DFT results

When H at an interstitial site adjacent to a Ga vacancy (H_i–V_Ga) in GaN (gallium(III) nitride) (charge 0, spin 1, about Cs symmetry, nucleus: Ga with 4 N at 1.88 to 1.99 Å, 3.29 Å from the atom with the most spin, mean of 2 alike) is calculated with HSE06, the quadrupole coupling eQVzz/h of ⁶⁹Ga is -22.2 MHz, the field-gradient asymmetry η is 0.17, the net spin on the atom (in its Voronoi cell) is -0.002 electrons, the net s spin on the atom (in its PAW sphere) is -0.001 electrons, the net p spin on the atom (in its PAW sphere) is -0.001 electrons and the net d spin on the atom (in its PAW sphere) is 0.001 electrons.